Simulation summary

V8Ru(110) surface (space group No. 139), thickness t = 12.6 Å
functional: WC
N(E) within ~0.2 eV of EF: 1.284 states/eV per atom

BaRuIrAs2, (100) film, about 8 Å thick
functional: GGA-PBEsol
N(E) within ~0.2 eV of EF: 0.642 states/eV per atom

NiAs-type cobalt monosulfide (space group No. 194)
functional: r²SCAN
N(E) within ~0.2 eV of EF: 0.566 states/eV per atom
mean carrier speed at the Fermi energy: 3.730 10⁵ m/s

AgCu(100) surface (space group No. 129), thickness t = 5.7 Å
functional: HSE
N(E) within ~0.2 eV of EF: 0.272 states/eV per atom

Mn2Fe2Co3(001) surface (space group No. 139), thickness t = 9.9 Å
functional: GGA-PBEsol
N(E) within ~0.2 eV of EF: 0.882 states/eV per atom
spin polarization near the Fermi level: -45.58 %
largest on-site spin moment: 3.613 μB

Mg2LaY2(001) surface (space group No. 63), thickness t = 5.5 Å
functional: r2SCAN+SOC
N(E) within ~0.2 eV of EF: 1.192 states/eV per atom

Pd8Cu2In(100) surface (space group No. 12), thickness t = 13.2 Å
functional: r2SCAN+rVV10
remark: doubtful
N(E) within ~0.2 eV of EF: 0.832 states/eV per atom

VHf2TaC4(11-20) surface (space group No. 166), thickness t = 7.9 Å
functional: HSE
N(E) within ~0.2 eV of EF: 0.167 states/eV per atom

Sr4ZnIn (space group P4/mmm)
functional: r²SCAN
N(E) within ~0.2 eV of EF: 0.766 states/eV per atom

Ti4Mo3 (space group No. 166)
functional: HSEsol
N(E) within ~0.2 eV of EF: 0.975 states/eV per atom

YWO4(010) surface (space group No. 15), thickness t = 5.5 Å
functional: GGA-PBEsol
remark: doubtful: the cell's symmetry or starting geometry may have kept it from a lower structure
N(E) within ~0.2 eV of EF: 0.748 states/eV per atom

EuHgPb(10-10) surface (space group No. 186), thickness t = 8.6 Å
functional: HSE
N(E) within ~0.2 eV of EF: 0.429 states/eV per atom
spin polarization near the Fermi level: 40.39 %
largest on-site spin moment: 7.029 μB

Y4AsTe3(100) surface (space group No. 139), thickness t = 6.0 Å
functional: HSE
remark: doubtful
N(E) within ~0.2 eV of EF: 0.402 states/eV per atom

Y3Cu2Zn4, film, in (001) orientation,, approximately 8 Å thick, indexed in the ordered unit cell, with Lu on the outermost Y sites
functional: HSE12s
N(E) within ~0.2 eV of EF: 0.793 states/eV per atom

FeCo2Al3 (space group P4/mmm), (110) surface, 6.0 Å film
functional: GGA-PBEsol
N(E) within ~0.2 eV of EF: 0.837 states/eV per atom
spin polarization near the Fermi level: -39.92 %
largest on-site spin moment: 2.037 μB

La4AgZn2Al (space group No. 166)
functional: GGA-PBEsol
N(E) within ~0.2 eV of EF: 0.970 states/eV per atom
Hill-averaged shear modulus GH: 23.23 GPa
Young's modulus E in the Hill approximation: 60.97 GPa
second-order elastic constant C11: 95.23 GPa
second-order elastic constant C12: 37.81 GPa
second-order elastic constant C13: 29.26 GPa